DFT results

compound, symmetry, system, theory, remark, result
MgZn3Se3Te, R3m, "(11-20) face, t_film = 4.1 Å", r2SCAN+D3(BJ)-ATM+SOC, doubtful: it includes the strain energy of another functional's geometry, surface energy σ 0.40 J m⁻²
Mg2Cd2HgS5, P1, "Cu_Mg defect (site 2 of 2), sublattice concentration 1/6", r2SCAN+D3(BJ), -, net magnetic moment of the simulation cell (spin only) 1 μB; maximum local spin moment 0.406 μB
Ir4Rh, R-3m, "(10-11) face, t_film = 9.3 Å", DFT (r2SCAN), -, D(E) averaged from about 0.2 eV below to about 0.2 eV above EF 1.204 states/eV per atom
ordered Zr0.5Ti0.5Te2, P2/m, "Bi_Zr defect, sublattice concentration 1/4", r2SCAN+rVV10+SOC, doubtful: it includes the strain energy of another functional's geometry, substitutional energy 3.23 eV
Ti2NAs, R3m, "(11-20) face, t_film = 4.7 Å", hybrid DFT (HSE06), -, calculated Eg 0.20 eV
ordered PtS0.5Se0.5, P-4m2, -, DFT (r2SCAN), -, length of lattice vector a 3.580 Å; length of lattice vector c 6.278 Å
AuAg8In3, P3m1, "neutral Au_Ag defect (site 7 of 8), calculated in a cell of 48 atoms", DFT (r2SCAN), doubtful, D(E) averaged from about 0.4 eV below to about 0.4 eV above EF 0.233 states/eV per atom
Ca6PdBi2, P-62m, "(10-10) face, t_film = 7.2 Å", BEEF-vdW, -, workfunction 3.13 eV